{"formula": "ZnSiO3", "sg": "R32", "case": "-2% uniaxial strain along [0001]", "xc": "PBEsol", "energy relative to the unstrained cell [meV/atom]": 4.412, "uniaxial stress, positive in tension [GPa]": -7.753}
{"formula": "YLuAl2O6", "sg": "I-42m", "case": "at 20 GPa", "xc": "PET-OMat-S (machine-learned potential)", "volume [Å³ per atom]": 9.3}
{"formula": "In2ScAlN4", "sg": "Cm, #8", "case": "uniaxial strain ε = +1% along [100]", "xc": "r2SCAN", "mean electron mass [electron masses]": 0.21}
{"formula": "Fe3Co4Pt", "sg": "I4/mmm, #139", "xc": "EAM (force field)", "remark": "doubtful: it relaxed to a cell whose proportions differ from the given one's by over 8%", "shear modulus (Hill average) [GPa]": 77.39, "Young's modulus (Hill average) [GPa]": 207.8, "elastic constant C11 [GPa]": 369.5, "elastic constant C12 [GPa]": 97.98, "elastic constant C13 [GPa]": 196.3, "elastic constant C33 [GPa]": 261.0}
{"formula": "NiFe2", "sg": "Fm-3m, #225", "xc": "PBEsol", "net moment [μB per atom]": 2.11}
{"formula": "NaLi2Sb", "sg": "Fm-3m, #225", "xc": "MACE-MPA-0 (machine-learned potential)", "energy of formation [eV per atom]": -0.58}
{"formula": "MgCdF4", "sg": "Cmmm, #65", "case": "-1.5% equibiaxial strain in (010)", "xc": "LDA", "energy relative to the unstrained cell [meV/atom]": 5.037, "mean in-plane stress, positive in tension [GPa]": -4.412}
{"formula": "Zn3S2Se", "sg": "I-4m2, #119", "xc": "GLLB-SC", "mean electron mass [electron masses]": 0.17}
{"formula": "Nb6PtAu", "sg": "Pm-3, #200", "case": "-2.4% equibiaxial strain in (001)", "xc": "r2SCAN", "density of states within about 0.2 eV of the Fermi level [states/eV per atom]": 1.127, "energy relative to the unstrained cell [meV/atom]": 30.43, "mean in-plane stress, positive in tension [GPa]": -11.77}
{"formula": "KNiVF6", "sg": "Imma, #74", "xc": "PBE+U", "energy of formation [eV per atom]": -2.92}
{"formula": "Tl2OsCl3Br3", "sg": "Fmm2", "xc": "PBEsol", "net moment [μB per atom]": 0.22}
{"formula": "ScAlN2", "sg": "P-6m2, #187", "case": "lattice fixed to that of InAlN2", "xc": "r2SCAN", "mean electron mass [electron masses]": 0.24}
{"formula": "21R-silicon carbide", "lab value": "SiC (α, P63mc): electron mass = 0.6 m_e (averaged effective mass)", "xc": "PBE", "mean electron mass [electron masses]": 0.52}
{"formula": "CrNbS4", "sg": "P-6m2, #187", "case": "at 8 gigapascals", "xc": "LDA", "remark": "doubtful", "density of states within about 0.2 eV of the Fermi level [states/eV per atom]": 0.440}
{"formula": "NiBi2SnO6", "sg": "Cm", "xc": "BLYP", "remark": "not the ground state", "density of states within about 0.2 eV of the Fermi level [states/eV per atom]": 0.040, "spin polarisation near the Fermi level [%]": -1.76, "largest spin moment on one atom [μB]": 1.561}
{"formula": "Ti4PdPt3Sn4", "sg": "P-43m, #215", "xc": "SCAN", "mean electron mass [electron masses]": 1.44}
{"formula": "Sc2InGaSe6", "sg": "R3", "xc": "LDA", "mean electron mass [electron masses]": 0.21}
{"formula": "Cd4CCl4", "sg": "I4/mmm, #139", "xc": "PBEsol", "mean electron mass [electron masses]": 0.13}
{"formula": "CaLaFeTiO6", "sg": "F-43m", "xc": "r2SCAN", "volume [Å³ per atom]": 11.8}
{"formula": "NbZrN2", "sg": "P-6m2, #187", "xc": "LDA", "energy of formation [eV per atom]": -1.78}
{"formula": "GaBNP", "sg": "P-6m2", "case": "+0.5% biaxial strain in the (0001) plane", "xc": "LDA", "hole mass (harmonic mean over directions) [m_e]": 0.214, "energy relative to the unstrained cell [meV/atom]": 1.170, "mean in-plane stress, positive in tension [GPa]": 2.921}
{"formula": "SrZnS2", "sg": "R-3m, #166", "xc": "PBE", "volume [Å³ per atom]": 21.8}
{"formula": "zirconium disilicide", "sg": "Cmcm, #63", "lab value": "formation enthalpy = -159 kJ/mol (C49, 298 K)", "xc": "PET-OMat-S (machine-learned potential)", "energy of formation [eV per atom]": -0.65}
{"formula": "Hg3Bi2S2Cl8", "sg": "C2/m, #12", "xc": "r2SCAN+D3(BJ)", "energy of formation [eV per atom]": -0.92}
{"formula": "CoNi2Cu", "sg": "P3m1", "xc": "PBEsol", "lattice constant a [Å]": 2.457, "lattice constant c [Å]": 8.125, "density [g/cm³]": 9.376, "mean distance to the nearest neighbour [Å]": 2.437}
{"formula": "Al2MnAg", "sg": "P4/mmm", "xc": "PET-OMat-S (machine-learned potential)", "elastic constant C44 [GPa]": 50.80, "Poisson's ratio (Hill average)": 0.276, "longitudinal speed of sound in a polycrystal [km/s]": 5.542, "transverse speed of sound in a polycrystal [km/s]": 3.084, "elastic Debye temperature [K]": 416.2}
{"formula": "Sn2WSiO8", "sg": "R3m, #160", "xc": "HSE06", "computed band gap [eV]": 3.06}
{"formula": "In3P2Sb", "sg": "I-4m2, #119", "xc": "PBEsol", "volume [Å³ per atom]": 28.3}
{"formula": "LaLuTi2O6", "sg": "I-42m, #121", "xc": "SevenNet-0 (machine-learned potential)", "lowest optical phonon at the zone centre (negative if imaginary) [cm⁻¹]": -172.0}
{"formula": "NiO", "case": "sheet", "xc": "RPBE", "density of states within about 0.2 eV of the Fermi level [states/eV per atom]": 0.619, "spin polarisation near the Fermi level [%]": -48.93, "largest spin moment on one atom [μB]": 1.022}
{"formula": "MnNiP", "sg": "P-62m, #189", "xc": "PBE", "lattice constant a [Å]": 5.861, "lattice constant c [Å]": 3.462, "density [g/cm³]": 6.993, "mean distance to the nearest neighbour [Å]": 2.260}
{"formula": "LuInGaAlO6", "sg": "Cm, #8", "xc": "MACE-MPA-0 (machine-learned potential)", "energy of formation [eV per atom]": -2.57}